DFT results

- Al3Cu (Pm-3m): EAM (force field) energy of mixing from Cu and Al in the Fm-3m structure -120.1 meV/atom